Calculated properties

Within rev-vdW-DF2//r2SCAN+rVV10, the reaction GaCl(g) + H* → GaHCl* (insertion in a surface bond) at a surface Al atom on H/AlN(0001) (H adatoms at 0.75 per surface atom, 1.00 nm² cell) (remark: not checked against measurements; a lower path may exist; other bonds change too) is found to have an E<sub>a</sub> from the start of the path of 2.61 eV, an E<sub>TS</sub> − E(separated reactants) of 0.23 eV and a backward reaction barrier of 2.23 eV.